DFT results

| crystal | symmetry | functional | average volume per atom [Å3/atom] |
|---|---|---|---|
| Zn5MgSSe5 | Pm | r2SCAN | 22.7 |
| Zn4Mg6Ba | P-6m2 | HSEsol | 21.8 |
| Mo2TiHfN4 | C2/m | PBEsol | 10.2 |
| Rh3Zr3Hf2 | Immm | r2SCAN | 18.6 |
| Hf6CN5 | Cmmm | r2SCAN | 11.7 |
| Zn4STe3 | I-42m | HSE06 | 26.4 |
| Cs3Rb2AuBi2 | R-3m | LDA | 40.1 |
| Ta2TiO6 | P42/mnm | MACE-MPA-0 (machine-learned potential) | 11.6 |